Q: What does DFT-PBEsol give for monoclinic InAlN2 in No. 8 (biaxially strained by +1.6% in the (001) plane, cell otherwise fixed)?
A: The lowest zone-center optical phonon frequency (negative if imaginary) is 93.54 cm⁻¹.

Task: estimate the DFT-PBE result for monoclinic Ta3Mo2CrN6 in No. 12.
Answer: E_form -0.7 eV atom⁻¹